Simulation summary

1. reaction Ir(EtCp)(cod)* → Ir(EtCp)* + cod* on Ir(111) precovered with 7.4 O per nm², 1.61 nm² cell, cod: 1,5-cyclooctadiene: rev-vdW-DF2 (remark: DFT didn't follow the whole path) Ir-C bond length in the transition state (breaking bond) 2.12 Å, magnitude of the TS imaginary frequency with the slab atoms held fixed 132 cm-1, net adsorbate charge at the transition state from Bader analysis 0.66 e, ZPE difference between transition state and initial state -0.09 eV